First-principles data

third transition state in the aqueous cleavage of the Si-N bond of Si(OSiH3)(NH2)2-NHSiH3 (a cluster model of silicon oxynitride) by two HF, 3 further explicit waters, etchant at 1 mol/L, its parts already together, associative path; at this point: Si-O forms by ωB97M-V/SMD//B3LYP-D4 → WBI(Si–N_leaving) 0.77, q_IAO(central Si) 1.86 e, IAO charge q(N) of the leaving atom -1.20 e, Wiberg bond index of the forming Si–O bond 0.04